Crystal, Symmetry, System, lab value, Functional, Theoretical band gap [eV]
C20H14F4O4, P-1, at 0.5 gigapascals, -, rVV10, 2.34
Cs2 Hg1 Rb2 Sb2, R-3m, "+2% (0001) biaxial strain, out-of-plane dimension fixed", -, PBEsol+D3, 0.68
Co, P4132, "-3.6% biaxial strain in the (001) plane, other dimensions held", "unstrained Co (phase not stated): band gap = 0 eV (a metal, no gap)", HSE06, 0.00
SiBr3 (disilicon hexabromide), R-3, constrained to the SiI3 lattice, -, TASK, 5.79